Computed values

interstitial nitrogen impurity just beneath the (111) face of copper, least tightly bound of 5 adsorbed N per cell (9.9 per nm²), incorporated at its most favorable site up to 2.15 Å into the slab, with the others kept on the surface by RPBE on rescaled rev-vdW-DF2 geometries (remark: the same calculation in rev-vdW-DF2 missed its lab check on pure metals; the layer reconstructs the surface, and other reconstructions may be lower; metastable, as a structure with a displaced host atom lies over 1 eV lower; reference state: metastable, as a structure with two adatoms bonded lies lower) → energy relative to adsorbed N -0.81 eV